DFT results

GGA-PBE run on PtCoTe2 in R-3m (remark: doubtful) finished: unscreened plasma frequency along c = 2.346 eV, ρ × λ parallel to the c axis = 26.02 10⁻¹⁶ Ω m²
PET-OMat-S (machine-learned potential) run on RbNaPtI6 in F-43m finished: V/N = 41 Å³ per atom
SevenNet-0+D3(BJ) (machine-learned potential) run on HfZr3O8 in I-42m, +1.5% uniaxial strain along [001] finished: V/N = 11 Å³ per atom
HSE run on Sn2ScTaO6 in Fm-3m, at 20 GPa finished: calculated band gap = 2.6 eV